DFT results

Within BSE on r2SCAN, trigonal AlLiCs2F6 (P-3m1) is found to have a Li K-edge linear dichroism of 8.3 Mb and a BSE depth of the lowest-energy Li K-edge XAS peak below the CBM of 1.0 eV.